Relaxed structures from a DFT study of the aqueous cleavage of the Zr-O bond of ZrF3-OZr(OH)3 (a cluster model of ZrO2) by HCl; 3 further explicit waters, its parts already together

They can include metastable forms and fragments. Learned potentials proposed many of the starting structures.

The reactants' complex (1 Cl, 3 F, 10 H, 7 O and 2 Zr atoms, singlet), relaxed in B3LYP-D4 in a continuum of water:
23
pbc="F F F"
O -0.783 1.85 -0.403
Zr -0.789 0.094 0.58
O -1.528 -1.232 2.222
O -2.985 -0.025 0.188
O 0.089 -0.957 -0.761
Zr 1.779 -0.837 -1.869
F 3.498 -0.077 -2.58
F 0.997 -1.251 -3.64
F 2.461 -2.671 -1.569
Cl -4.52 -1.54 2.288
O 0.796 0.415 1.776
O 1.158 1.343 -2.139
O 2.742 -0.205 0.101
H -1.063 2.732 -0.119
H -1.058 -1.287 3.069
H -3.631 -0.477 0.809
H 1.827 2.037 -2.239
H 0.882 0.634 2.714
H 2.127 0.071 0.844
H -2.501 -1.409 2.39
H 3.51 0.386 0.116
H -3.446 0.712 -0.243
H 0.44 1.695 -1.535
